We ran r²SCAN on PbSiO3 (lead metasilicate) (Pnma, No. 62) and found that its magnetic moment per atom is 0.00 μ_B/atom.

When Sn4Th5 (P6_3/mcm, No. 193) is calculated with r²SCAN, the magnetic moment per atom is 0.00 μ_B/atom.

We ran r²SCAN on TiBeLi2S4 (I-4, No. 82) and found that its magnetic moment per atom is 0.00 μ_B/atom.

We ran r²SCAN on EuZr2NbN4 (R-3m) and found that its magnetic moment per atom is 0.00 μ_B/atom.

When ZnTi3Zr2Sb3 (P6_3/mcm, No. 193) is calculated with PBE, the magnetic moment per atom is 0.00 μ_B/atom.

We ran r²SCAN on CaZrBi (P4/nmm) and found that its magnetic moment per atom is 0.00 μ_B/atom.

When CuRhNi4Mn2 (I4/mmm, No. 139) is calculated with PBE, the magnetic moment per atom is 1.00 μ_B/atom.

When NaYBe4N4 (I4/mcm) is calculated with r²SCAN+rVV10, the magnetic moment per atom is 0.00 μ_B/atom.

We ran r²SCAN on ZnCo2Se4 (P-3m1) and found that its magnetic moment per atom is 0.00 μ_B/atom.

When NbRh2RbO6 (P6_322, No. 182) is calculated with r²SCAN+rVV10, the magnetic moment per atom is 0.00 μ_B/atom.

We ran r²SCAN+U on NaMnO2 (sodium manganese dioxide) (I4_1/amd, No. 141) and found that its magnetic moment per atom is 0.00 μ_B/atom.

When Ta2Ba4O9 (P-3m1, No. 164) is calculated with r²SCAN, the magnetic moment per atom is 0.00 μ_B/atom.